Simulation summary

- ZrNBr [R-3m, No. 166]: HSE06 hybrid DFT computed layer band gap 2.59 eV
- K2Cd(SeO3)2 [R-3m, No. 166], O-site Cl: r²SCAN with HSE06 band edges emission width at 300 K (electron capture at charge +1) 0.76 eV
- Ge(TeO3)2 [P2_1/c, No. 14], Te vacancy, Δμ at the growth limit of lowest defect ΔHf: r²SCAN with HSE06 band edges formation energy with Fermi level at valence band top (charge +1) 3.12 eV, formation energy with Fermi level at valence band top (charge 0) 5.21 eV, formation energy with Fermi level at valence band top (charge -1) 7.54 eV, formation energy with Fermi level at valence band top (charge -3) 13.91 eV, formation energy with Fermi level at valence band top (charge -4) 17.41 eV
- Ba2CoO4 [Pnma], (100) surface, ending in O (out of BaO) over Ba (out of BaO) and Ba: r²SCAN+U filled surface states above valence top 0.24 eV, tensile surface stress averaged over directions 0.3 N/m
- La3Mg2Au3Tl [Amm2], neutral La vacancy, site 2a at 0 0 0, La-rich: r2SCAN meta-GGA formation energy 2.73 eV
- Ca2ZnN2 [I4/mmm, No. 139], Ca self-interstitial: HSE06 hybrid DFT (remark: further charges may be stable) transition level above valence band (+2/+1) 0.70 eV, transition level below conduction band (+2/+1) 0.95 eV
- Mn5Si (010) [Cmmm, No. 65], terminated by 2 Mn, with 2 Mn and Si beneath: r2SCAN meta-GGA work function 3.97 eV
- TaVO5 (101) [P4/n, No. 85], O-terminated, with half a plane of O and O beneath, from the bulk band edges: r2SCAN meta-GGA electron affinity 6.53 eV
- chalcopyrite CuGaSe2 [I-42d], (101) surface, ending in Cu over Se and Cu, from the bulk band edges: r2SCAN meta-GGA ionization energy 5.00 eV
- Sc6RuZn5 [Cmmm], (100) surface, ending in Sc6RuZn5 over Sc6RuZn5: r2SCAN meta-GGA surface energy 1.46 J/m2
- Sc3.75As0.25C3 [I-43d], random alloy: r2SCAN meta-GGA formation energy -0.54 eV/atom
- diamond-cubic Ge [Fd-3m], N on Ge's site next to interstitial O: HSE06 hybrid DFT net spin moment (charge +1) 0 μB, net spin moment (charge 0) 1 μB, net spin moment (charge -1) 0 μB